With CCSD(T)//PBE0-D3(BJ), we obtain for the gas-phase reaction Al(N(CH3)2)2Cl → Al(N(CH3)2)(CH3N)Cl + CH3 (remark: not checked against measurements) a reaction enthalpy at 298 K of 364.8 kJ mol⁻¹.
Calculations on the gas-phase reaction Al(N(CH3)2)2Br → Al(N(CH3)2)(CH3N)Br + CH3 with RPBE//PBE0-D3(BJ) (remark: not checked against measurements) yield a reaction enthalpy at 298 K of 310.4 kJ mol⁻¹.
With r2SCAN-D4//ωB97X-D3(BJ), we obtain for the gas-phase reaction HN(CH3)2 + Si(NH2)(OSiH3)3 → NH3 + Si(OSiH3)3(N(CH3)2) (second reactant: a molecular model of an amino group on oxide; surface modeled: silicon oxynitride) (remark: not checked against measurements) an enthalpy of reaction at 298 K of -3.3 kJ mol⁻¹.
With r2SCAN-D4//PBE0-D3(BJ), we obtain for the gas-phase reaction CH2CHNCH2 → CH2NH + C2H2 (remark: not checked against measurements) a reaction enthalpy at 298 K of 176.2 kJ mol⁻¹.
With ωB97M-V//ωB97X-D3(BJ), we obtain for the exchange reaction Al(CH$_{3}$)$_{2}$Cl(g) + AlH$_{3}$(g) → AlH(CH$_{3}$)Cl(g) + AlH$_{2}$(CH$_{3}$)(g) (remark: not checked against measurements) an enthalpy of reaction at 298 K of 4.1 kJ mol⁻¹, a reaction free energy ΔG at 100 °C and 1 bar of -4.0 kJ mol⁻¹, a reaction free energy ΔG at 200 °C and 1 bar of -6.2 kJ mol⁻¹, a reaction free energy ΔG at 300 °C and 1 bar of -8.4 kJ mol⁻¹ and a reaction free energy ΔG at 400 °C and 1 bar of -10.7 kJ mol⁻¹.
Calculations on the gas-phase reaction Zr(NEtMe)4 + H2O → Zr(NEtMe)3(OH) + HNEtMe with r2SCAN-D4//PBE0-D3(BJ) (remark: not checked against measurements) yield a reaction enthalpy at 298 K of -68.7 kJ mol⁻¹.
With r2SCAN-D4//PBE0-D3(BJ), we obtain for the gas-phase reaction TaCl4(OEt) → TaCl4(OH) + C2H4 (remark: not checked against measurements) a reaction enthalpy at 298 K of 87.2 kJ mol⁻¹.
Calculations on the gas-phase reaction Ru(dmpd)2 → Ru(CH3C(CH2)CHC(CH2)CH2)(dmpd) + H (dmpd: 2,4-dimethylpentadienyl) with rev-vdW-DF2//PBE0-D3(BJ) (remark: not checked against measurements) yield a reaction enthalpy at 298 K of 376.4 kJ mol⁻¹.